DFT results

PBEsol run on LaIrSbO6 (P312) finished: average DOS within approximately ±0.4 eV of the Fermi level = 0.482 states/eV per atom, electron spin polarization in an energy window around EF = -39.40 %, max. atomic spin moment ms = 0.619 μ_B
PBEsol run on PtCoGeSi (P4mm, tetragonal) (remark: without LO-TO splitting) finished: highest Γ-point phonon frequency = 373 cm-1
r2SCAN run on Y3PdNiCuSi3 (P-6) finished: ΔEf = -0.74 eV/atom
MACE-MPA-0 (machine-learned potential) run on Mg4IrPdIn2 (P-6m2) finished: lowest optical phonon frequency at Γ (imaginary shown as negative) = 51.96 cm-1
MACE-MPA-0 (machine-learned potential) run on CsMoTeO6 (P312) finished: elastic stiffness coefficient c44 = 9.51 GPa, Poisson's ratio (Voigt–Reuss–Hill average) = 0.335, vL (polycrystal) = 4.132 km/s, vt (polycrystal) = 2.059 km/s, θD from elastic constants = 256.1 K
r2SCAN run on Mn2IrO4 (Imma, orthorhombic), Imma ordering, 46% unlike pairs (remark: not the ground state) finished: ΔEf = -1.37 eV/atom
r2SCAN run on TiIr2 (Fd-3m) finished: ΔEf = -0.42 eV/atom
PBEsol run on MgLaYAl (P4_2/mmc, tetragonal) finished: calculated band gap = 0.00 eV
r2SCAN run on rock-salt ScSe (Fm-3m, cubic), (111) in-plane biaxial strain of -1.5% finished: lattice constant a = 5.447 angstrom, volumetric mass density = 5.096 g/cm^3, average nearest-neighbor distance ⟨dNN⟩ = 2.724 angstrom, shortest bond length from Sc to its first coordination sphere = 2.724 angstrom, longest Sc–neighbour distance in the first coordination sphere = 2.724 angstrom, ε⊥ (normal to the (111) plane) = 1.755 %; vs lab value: unstrained ScSe (NaCl type, Fm-3m): a = 5.398 Å (298 K)
HSE06 run on Cd3Be3SSe5 (Cm) finished: ΔEf = -0.76 eV/atom
SevenNet-0 (machine-learned potential) run on Rh4CoAl5 (P4/mmm, tetragonal) finished: bulk modulus K = 188 GPa
MACE-MPA-0 (machine-learned potential) run on Sr8AuN4 (R-3m, rhombohedral), +3.6% shear deformation between [11-20] and [0001] finished: strain energy per atom = 1.227 meV per atom, shear component of the stress tensor = 0.376 GPa
PBEsol run on TiSi4C5 (R3m) finished: ΔEf = -0.19 eV/atom
r²SCAN+SOC run on SrCu2GeSb2 (P-3m1, trigonal) finished: average volume per atom = 22.7 Å³/atom
PBEsol run on Nb4PbC2 (R-3m) (remark: doubtful: the cell is unstable against strain in DFT) finished: elastic stiffness coefficient c11 = 280.1 GPa, elastic stiffness coefficient c12 = 160.4 GPa, elastic stiffness coefficient c13 = 117.5 GPa, elastic stiffness coefficient c33 = 264.8 GPa, elastic stiffness coefficient c44 = -123.5 GPa
HSE06 run on Föppl-structure LiO, +0.75% uniaxial strain parallel to [1-100] finished: absorption edge at α = 10 μm⁻¹ = 6.992 eV, 589 nm reflectivity = 5.547 %, n(589 nm) = 1.616, 589 nm extinction coefficient = 0.000, n(193 nm) = 1.783, 193 nm extinction coefficient = 0.105